DFT results

wurtzite AlN with Sc on 33.3% of the cation sites, stress-free, one quasi-random Al32Sc16N48 cell, uniform polarization reversal through the layered hexagonal structure by r²SCAN (remark: not checked against measurements) -> energy barrier for polarization reversal 91.2 meV per formula unit, energy of the switched state relative to the initial state, with the dopant sites unchanged 1.3 meV per formula unit
polar orthorhombic (Pca21) HfO2 with Mn on 3.12% of the cation sites and compensating vacancies on 1.56% of the O sites, stress-free, one quasi-random Hf31MnO63 cell, uniform polarization reversal through the tetragonal structure by GGA-PBEsol (remark: not checked against measurements) -> energy barrier for polarization reversal 66.5 meV per formula unit, energy of the switched state relative to the initial state, with the dopant sites unchanged 10.3 meV per formula unit, spontaneous polarization P$_{s}$ (half the switched charge along c) 50.6 μC/cm²